First-principles data

wurtz-stannite Ag₂CdGeSe₄ by r²SCAN+rVV10 → D_calc 5.75 g/cm³, decomposition energy ΔEd (compound minus competing phases) 10 meV/atom, cohesive energy Ec 3.16 eV/atom
WC-type NbN by DFT (PBEsol) → D_calc 8.33 g/cm³, decomposition energy ΔEd (compound minus competing phases) -90 meV/atom, electronic DOS g(EF) 0.11 per eV per atom [measured: NbN (B1 (NaCl), Fm-3m): density 8.43 g/cm³]
MgSnN2 (I41/amd) by r²SCAN+rVV10 → D_calc 6.41 g/cm³, decomposition energy ΔEd (compound minus competing phases) 62 meV/atom, cohesive energy Ec 4.22 eV/atom
Ag71 Al8 Ni1 (Pm) by DFT (r2SCAN) → D_calc 9.72 g/cm³, decomposition energy ΔEd (compound minus competing phases) 44 meV/atom, cohesive energy Ec 2.97 eV/atom, electronic DOS g(EF) 0.27 per eV per atom
Cu2 P2 Ti1 (P3̄m1) by DFT (r2SCAN) → D_calc 5.53 g/cm³, decomposition energy ΔEd (compound minus competing phases) -5 meV/atom, cohesive energy Ec 4.46 eV/atom, electronic DOS g(EF) 0.18 per eV per atom
NiGa4N5 (P-4m2) by DFT (r2SCAN) → D_calc 6.08 g/cm³, decomposition energy ΔEd (compound minus competing phases) 117 meV/atom, cohesive energy Ec 4.40 eV/atom, electronic DOS g(EF) 0.08 per eV per atom
B3AsP2 (P3m1) by r²SCAN+rVV10 → D_calc 3.82 g/cm³, decomposition energy ΔEd (compound minus competing phases) 37 meV/atom, cohesive energy Ec 5.18 eV/atom
Ba1 La1 O1 S1 Sn1 Y1 (P4/nmm) by r²SCAN+rVV10 → D_calc 5.45 g/cm³, decomposition energy ΔEd (compound minus competing phases) 94 meV/atom, cohesive energy Ec 5.55 eV/atom, electronic DOS g(EF) 0.15 per eV per atom
La1 O6 Sc1 Sr1 Ti1 (Pc) by r²SCAN+U → D_calc 5.46 g/cm³, decomposition energy ΔEd (compound minus competing phases) 0 meV/atom
La3 N6 V2 (I4/mmm) by DFT (r2SCAN) → D_calc 6.58 g/cm³, decomposition energy ΔEd (compound minus competing phases) -140 meV/atom, cohesive energy Ec 6.07 eV/atom, electronic DOS g(EF) 0.25 per eV per atom
C4 Ta1 Ti4 (I4/m) by DFT (r2SCAN) → D_calc 6.78 g/cm³, decomposition energy ΔEd (compound minus competing phases) 55 meV/atom, cohesive energy Ec 7.25 eV/atom, electronic DOS g(EF) 0.43 per eV per atom
Al3 Cu1 O9 Si2 (Cm) by rev-vdW-DF2 → D_calc 3.44 g/cm³, decomposition energy ΔEd (compound minus competing phases) 81 meV/atom
Ba1 Mn2 O12 Sr3 Ti2 (Pmmm) by DFT (r2SCAN) → D_calc 5.70 g/cm³, cohesive energy Ec 5.88 eV/atom
Lu2 Ra1 Se4 (Pnma) by DFT (r2SCAN) → D_calc 7.36 g/cm³, decomposition energy ΔEd (compound minus competing phases) -57 meV/atom, cohesive energy Ec 5.08 eV/atom
Cu1 Rh2 Te1 (Fm3̄m) by r²SCAN+rVV10 → D_calc 11.08 g/cm³, decomposition energy ΔEd (compound minus competing phases) 148 meV/atom, cohesive energy Ec 4.63 eV/atom, electronic DOS g(EF) 0.84 per eV per atom
Bi2Se2S (R-3m) by rev-vdW-DF2 → D_calc 7.20 g/cm³, decomposition energy ΔEd (compound minus competing phases) -6 meV/atom